DFT results

Compound & Theory & Remark & B-H distance in the transition state (breaking bond) [Å] & Magnitude of the transition state's imaginary frequency (rigid slab) [cm-1] & Net Bader charge on the adsorbate in the transition state [e] & Zero-point correction to the forward barrier [eV] \\
\hline
BH2Cl* → BHCl* + H* on Mo(111) & rev-vdW-DF2 & the barrier may be far too high, as the path may not begin at the reactant's lowest pose; a reactant or product has no intact minimum; further bonds break past the saddle & 1.70 & 707 & -0.91 & -0.09 \\